Compound  Space group  Functional  Result
tetragonal IrLaSbO  P4/nmm  DFT (r2SCAN)  nearest-neighbour La–O distance 2.41 Å; nearest-neighbour Ir–Sb distance 2.60 Å
tetragonal Pt₂NiSc  P4/mmm  DFT (r2SCAN)  local magnetic moment on Sc -0.06 Bohr magnetons; local magnetic moment on Ni 0.60 Bohr magnetons; local magnetic moment on Pt 0.11 Bohr magnetons